Computed values

| compound | symmetry | system | theory | remark | result |
|---|---|---|---|---|---|
| HfPt6Si4 | P-6m2 | - | optB88-vdW | - | density of states N(E) averaged over approximately EF ± 0.4 eV 0.315 states/eV per atom |
| ZrPt8 | I4/mmm | - | HSE03 | - | density of states N(E) averaged over approximately EF ± 0.4 eV 0.707 states/eV per atom |
| PtSi2 | Fm-3m | - | LDA | - | density of states N(E) averaged over approximately EF ± 0.4 eV 0.312 states/eV per atom |
| CoPdNi4 | P2/m | - | PBEsol | doubtful: it relaxed to a cell whose proportions differ from the given one's by over 8% | density of states N(E) averaged over approximately EF ± 0.4 eV 1.378 states/eV per atom; spin polarisation near the Fermi level -69.88 %; maximum atom-resolved spin moment 1.860 μB |
| YTaAs | I4/mmm | - | WC | doubtful | density of states N(E) averaged over approximately EF ± 0.4 eV 0.620 states/eV per atom |
| Ca3LaFe4C4 | I4mm | biaxial ε∥ = -1.5%, (100) plane | r²SCAN+SOC | - | density of states N(E) averaged over approximately EF ± 0.4 eV 0.730 states/eV per atom; energy difference ΔE with respect to the unstrained lattice 4.318 meV/atom; average in-plane normal stress (+ tensile, − compressive) -2.866 GPa |
| Ga3Al2Bi4Sb | P1 | - | LDA | - | density of states N(E) averaged over approximately EF ± 0.4 eV 0.048 states/eV per atom; enthalpy of mixing ΔH_mix from the C2 end members Ga3Al2Sb5 and Ga3Al2Bi5 2.832 meV/atom |
| TiSn3S6Te2 | P3m1 | uniaxial [11-20] strain of -4.5%, laterally clamped | rVV10 | - | density of states N(E) averaged over approximately EF ± 0.4 eV 0.339 states/eV per atom; energy difference ΔE with respect to the unstrained lattice 13.21 meV/atom; uniaxial stress σ (positive in tension) -3.730 GPa |
| TiCo5S6 | P-31m | - | LDA | - | density of states N(E) averaged over approximately EF ± 0.4 eV 0.902 states/eV per atom |
| PdTeSe | P3m1 | - | WC | - | density of states N(E) averaged over approximately EF ± 0.4 eV 0.449 states/eV per atom |
| Ni5AuSn6 | R-3 | biaxial ε∥ = -2.25%, (0001) plane | r2SCAN | - | density of states N(E) averaged over approximately EF ± 0.4 eV 0.451 states/eV per atom; energy difference ΔE with respect to the unstrained lattice 10.44 meV/atom; average in-plane normal stress (+ tensile, − compressive) -4.051 GPa |
| L12-ordered Au3Cu | - | - | r2SCAN | - | density of states N(E) averaged over approximately EF ± 0.4 eV 0.272 states/eV per atom |